DFT results

compound	symmetry	functional	remark	total magnetic moment per atom [μB/atom]
MgSiO₃	#2	DFT (r2SCAN)	-	0.00
Th₃AsN₃	#12	DFT (r2SCAN)	-	0.00
CuZnAsO₄	#146	hybrid DFT (HSE06)	-	0.00
Ba₂ZnNiO₅	#189	r2SCAN+U	-	0.00
NdYMgSiO6	P21	DFT (r2SCAN)	4f moments left out	0.00
ThCoGaH₂	#194	DFT (PBEsol)	-	0.00
Ba₄Sr₄Y₄Al₃SiO₁₇N₂F	#8	DFT (r2SCAN)	-	0.00
Re₂GaAlSi₂	#99	DFT (r2SCAN)	-	0.00
LiCdInO₃	#44	DFT (r2SCAN)	-	0.00
Y₂Zr₅N₈	#166	DFT (r2SCAN)	-	0.00
NbCuSi	#63	DFT (r2SCAN)	-	0.00
cubic Mg₃N₂	-	DFT (r2SCAN)	-	0.00
LaBi₃TeO₈	#8	DFT (r2SCAN)	-	0.00
AlS	#160	rev-vdW-DF2	-	0.00
Ag₂Ti₄O₉	#2	DFT (PBEsol)	-	0.00
La₇Sc₈ThO₂₄	#1	DFT (r2SCAN)	the magnetic order is undecided	0.03
ThFe₄P₂	#136	DFT (r2SCAN)	-	1.39
Sr₃Ti₁₄N₂₁	#143	DFT (r2SCAN)	-	0.00
CaPbN₂	#166	r2SCAN+rVV10	-	0.00
Sr3As8Te3	P21/m	r2SCAN+rVV10	-	0.00
EuCo₅	#191	DFT (r2SCAN)	-	0.26
PdAg₂Te	#63	DFT (r2SCAN)	-	0.00
TlPaO₃	#221	r2SCAN+rVV10	-	0.00
Fe₂Ga₂S₅	#164	r2SCAN+rVV10	-	0.00
Cs₃SiF₇	#127	r2SCAN+rVV10	-	0.00
PbMo₆O₁₂	#87	hybrid DFT (HSE06)	-	0.00
CdNiFe₁₅Ge₇O₃₂	#8	r2SCAN+U	the magnetic order is undecided	0.00
In₂SnSe	#122	r2SCAN+rVV10	-	0.00
scheelite-type YAsO₄	#88	DFT (r2SCAN)	-	0.00
MgAl₂Te₄	#166	optB88-vdW	-	0.00
Ca₂Bi₁₀O₁₇	#1	r2SCAN+rVV10	-	0.00
La3CuO6	P2/m	r2SCAN+U+rVV10	-	0.00